an O dangling bond (backed by one Ge) near the interface of GeO2 on Ge(110) (1.6 angstroms inside the GeO2 (amorphous) from interface 1) was studied in TASK (remark: one site in one model; the defect moves or rebonds away from this site; a nearby site is lower; a lower state of another sort isn't counted; its rebonding leaves an atom further out short of a bond; the same calculation in HSE06 missed its lab check), where its (0/-1) charge transition level above the Ge VBM equals 0.54 eV.